Calculated properties

Crystal	Functional	SFE of the solute-free matrix [mJ/m²]	Misfit volume ΔV [Å3]
Zr in the Cu matrix	r2SCAN	51.1	11.8